Calculated properties

Formula	Space group	Case	Functional	Remark	Result
LuO₈ScTa₂	#3	-0.75% biaxial strain in the (100) plane	r2SCANh	-	calculated direct gap Eg,dir 5.559 eV
HfMgNSn	#63	-	HSE06 hybrid DFT	-	calculated bandgap energy 0.0 eV
Ag₃Ga₂InSe₆	#12	-	BEEF-vdW	-	near-Fermi-level density of states (DOS, window half-width ≈ 0.4 eV) 0.314 states/eV per atom
I₂Sb	#12	-	M06-SX	-	calculated direct gap Eg,dir 1.267 eV
CoRhSi₂Sr₂	#115	+1.2% biaxial strain in the (001) plane	r2SCAN meta-GGA	-	near-Fermi-level density of states (DOS, window half-width ≈ 0.2 eV) 0.496 states/eV per atom; average in-plane stress (tensile positive) 1.637 GPa
PbSnO₃ (lead metastannate)	#127	-	DFT (PBEsol)	-	median of the optical transition energies 5.987 eV
BaCaMnO₄	#107	+1.5% uniaxial strain along [001]	r2SCAN meta-GGA	doubtful	average electron effective mass 0.41 m_e
AgCu	P21/m	-	MACE-MPA-0 (machine-learned potential)	-	lowest optical phonon frequency at Γ (imaginary shown as negative) 46.56 cm⁻¹
Ga₂PbPtSr	#107	at 10 GPa	r2SCAN meta-GGA	-	a-axis lattice constant 4.359 Å; c-axis length 11.00 Å; ρ 9.997 g/cm³; average distance from each atom to its closest neighbor 2.653 Å; average nearest-neighbor distance at the 5-coordinate Pb site 2.768 Å
C₄Cl₆	#12	at 6 GPa	r2SCAN+D3(BJ)	-	volume 17 Å³ per atom
MnHgF2	C2/m	+1% biaxial strain in the (001) plane	HSE06 hybrid DFT	-	total magnetic moment per atom 0.0 Bohr magnetons per atom
Cl₆NS₂Sb	#71	at 8 GPa	HSE06+D3	-	calculated direct gap Eg,dir 2.112 eV